[r2SCAN+rVV10] free-standing (110) slab of tetragonal (P42/nmc) HfO2 with 6 cation layers, indexed on a 3.6 × 3.6 × 5.2 Å cell, at -1.5% biaxial strain, bare (remark: not checked against measurements; it may have no barrier to the lower form; only metastable): bond length averaged over cation layer 1 as counted from each of the two surfaces = 2.059 Å, bond length averaged over cation layer 2 as counted from each of the two surfaces = 2.131 Å, bond length averaged over cation layer 3 as counted from each of the two surfaces = 2.140 Å
[HSE06-D3(BJ)//r2SCAN+rVV10] hydroxylated α-quartz SiO2(0001) (9.7 geminal silanols/nm²), etch step (*O)2Si(OH)2 + H2O(g) + NH3(g) → (*O)Si(OH)3 + *OH + NH3(g) (H2O breaking the Si-O back bond, with NH3 as the proton's relay), 1.44 nm² cell (remark: not checked against measurements): E_coads (both molecules before reaction, negative when bound) = -1.11 eV, E_rxn (non-interacting products minus non-interacting reactants) = 0.59 eV, overall reaction energy at the best site identified (reactants and products both separated) = 0.20 eV, reaction energy from separated reactants to adsorbed products = 0.22 eV
[HSE06 on r2SCAN+rVV10 geometries] wurtzite Al0.75Sc0.25N with B on 2.08% of the cation sites, stress-free, one quasi-random Al35Sc12BN48 cell (remark: this method missed its lab check): theoretical energy gap (counting any defect levels) = 4.70 eV
[r2SCAN with semicore states] amorphous InGaZnO4 (cooled at 270 K/ps), Zn atom (bonded to 4 O at 1.91 to 2.03 Å), defect-free, quenched sample 7 (remark: such values missed their lab check; a learned potential made the glass): ⁶⁷Zn NQCC (C_Q) = 19.2 MHz
[r2SCAN with semicore states] amorphous In-Ga-Zn oxide (In:Ga:Zn = 2:1:1), Zn atom (bonded to 4 O at 1.91 to 2.08 Å), defect-free, quenched sample 1 (remark: such values missed their lab check; a learned potential made the glass; the sign means little, as η is near 1): ⁶⁷Zn NQCC (C_Q) = -21.8 MHz
[ωB97M-V//ωB97X-D3(BJ)] the gas-phase dissociation TeCl(NHMe) → Te(NHMe) + Cl (remark: not checked against measurements): bond dissociation energy at 0 K = 2.76 eV
[DFT-PBEsol] PbTiO3 in its perovskite form, (001) film at +3% biaxial strain, space group Pmc21, pseudocubic axes a ≤ b, single domain at 0 K and fixed strain (remark: the same calculation in r2SCAN+rVV10 missed its lab check; functionals give different space groups; the cell is polar, so this may be a frozen ferroelectric's response): Tr(ε_static)/3 = 75.2, static out-of-plane permittivity = 84.3, static dielectric constant along a = 70.6, static relative permittivity along the b axis = 70.6, static dielectric constant along c = 84.3
[rev-vdW-DF2//r2SCAN+rVV10] rearranged form of amorphous Al2O3 with OH, after replacing 3.6 OH per nm² by Cl, reaction OH(surface) + 1/2 Cl2(g) → Cl(surface) + 1/2 O2(g) + 1/2 H2(g), 1.11 nm² cell (remark: not checked against measurements; a rebuilt layer, which a real surface needn't reach; one patch of a glass that a learned potential made): mean differential reaction energy over the range from zero to this coverage = 1.51 eV
[PBEsol ΔSCF on r2SCAN+rVV10 geometries] bare Cu(111), C atom (bonded to 2 C and N) of intact adsorbed aniline, coverage 1.14 per nm² (remark: its lab check passed, but had no case like this): C 1s core-level binding energy (CLBE, Fermi-level reference, aligned to one measured peak) = 285.76 eV
[r2SCAN-D4//ωB97X-D3(BJ)] electron-impact fragmentation of BiF2 gas into the cation BiF⁺ and the atomic anion F⁻ (remark: not checked against measurements): thermochemical threshold at 0 K = 9.04 eV
[B2GP-PLYP-D3(BJ)//ωB97X-D3(BJ)] gas-phase dissociative electron attachment e⁻ + AcOMe → CH3OCO⁻ + CH3, parent molecule: methyl acetate (remark: not checked against measurements): thermochemical threshold at 0 K = 2.71 eV
[PBEsol on HSE06 geometries] monoclinic ZrO2 (space group P21/c), La on Zr's site, charge 0, spin 1/2, about C1 symmetry, nucleus: Zr with 7 O at 2.04 to 2.26 Å, 3.18 Å from the atom with the most spin (remark: a lower, rearranged state exists): ⁹¹Zr quadrupole coupling constant CQ = -21.1 MHz, atomic spin population (Voronoi partitioning) = -0.003 electrons